| Crystal | Case | Theory | Remark | Result |
|---|---|---|---|---|
| HF2⁻-induced rupture of the Si–C bond of SiF3-CH2CH2SiH3 (a molecular model of SiC or SiCO) in aqueous media | 3 further explicit waters, etchant at 1 mol/L, associative path | PBE0-D3(BJ)/SMD//B3LYP-D4 | this method missed its lab check; B3LYP-D4 and ωB97M-V disagree, so the saddle may be misplaced | Δ‡G at 25 °C (greatest increase from the reactants or any preceding local minimum) 115.5 kJ/mol; log10 of the per-bond transition state theory rate in s⁻¹ at 25 °C in 1 M etchant -7.4 |
| pristine (0001) facet of Ru | ordered monolayer of the thiol C6H5F9S (R-SH → RS* + ½ H2, R = 1H,1H,2H,2H-perfluorohexyl), 2.65 molecules per nm², 1 per cell | r2SCAN+rVV10 on rev-vdW-DF2 geometries | this kind of calculation missed its lab check; such changes were mostly too negative | work-function modification Δϕ due to the coating -0.32 eV |
| single Na adatom on uncoated RuAl(110) | - | transition-state theory on r2SCAN+rVV10 with rev-vdW-DF2's prefactor | this method missed its lab check on barriers; the program warned about an electronic state; the slab's magnetism may be an artefact; only a scale, as the barrier is under 3 kT | single-path hopping rate in the second most favorable direction at 250 °C 1e+11 s⁻¹; single-path hopping rate in the second most favorable direction at 400 °C 1.9e+11 s⁻¹ |
| gallium substituting for hafnium near the interface of amorphous HfO2 on amorphous InGa3Zn2O8 | 1.7 Å into the amorphous HfO2 from interface 1, at a site bonded to 5 O | TASK | one site in one model; one charge is only metastable; the glass itself may hold the carrier; the same calculation in HSE06 missed its lab check | trap energy ET − EV for the 0/-1 transition, with respect to the a-InGa3Zn2O8 valence band 0.32 eV |